r2SCAN meta-GGA gives N_O + F near the interface of amorphous Al$_2$O$_3$ on amorphous InGaZnO$_4$ (depth in a-InGaZnO$_4$ = 2.5 Å, relative to interface 1) (remark: one site in one model; not checked against measurements) an energy gain on capture of a free F atom (positive if bound) without change of the charge state 0 of 3.23 eV.
HSE06 on r²SCAN geometries predicts that a Ga atom (bonded to 4 O; 3.57 Å from the defect) at interstitial H (charge -1; as H on metal; nearest metals Zn at 1.6 Å, Ga at 2.2 Å, Ga at 2.4 Å, Ga at 2.9 Å and Ga at 3.0 Å) in amorphous Ga-Zn mixed oxide with a molar Ga-to-Zn ratio of 1:1 (remark: such values missed their lab check; a learned potential made the glass; usually not the lowest form at this charge; the sign means little, as η is near 1) has a ⁷¹Ga quadrupole coupling constant (C_Q) of 14.1 MHz.